A Zn atom (bonded to 4 O; 3.05 Å from the defect) at an O vacancy (charge +2; the missing O was bonded to 3 In and 1 Zn; nearest metals In at 2.2 Å, In at 2.4 Å, Zn at 2.5 Å, In at 2.5 Å and Zn at 3.1 Å) in glassy InGaZnO₄ was studied in LAK on r2SCAN geometries (remark: such values missed their lab check; a learned potential made the glass), where its ⁶⁷Zn quadrupole coupling C_Q (eQV_zz/h) equals -16.1 MHz. Within r2SCAN meta-GGA, a Zn atom (bonded to 4 O at 1.91 to 2.03 Å) in amorphous 1:1:4 indium-gallium-zinc oxide (defect-free, quenched sample 2) (remark: such values missed their lab check; a learned potential made the glass) is found to have a ⁶⁷Zn quadrupole coupling C_Q (eQV_zz/h) of -21.4 MHz and an asymmetry parameter of the nuclear quadrupole interaction of 0.21.